First-principles data

rev-vdW-DF2 predicts that an ordered monolayer of the phosphonic acid C12H24F3O3P (R-PO(OH)2 → RPO3H* + ½ H2, R = 12,12,12-trifluorododecyl) on bare Pt(111) surface (5 molecules per nm², 1 per cell) (remark: includes a rearrangement of the surface) has a number of gauche bonds in the tails of 0 per cell, a mean number of bonds to the surface of 2 per molecule and a mean bond length from the molecule's O to the surface's Pt of 2.17 Å.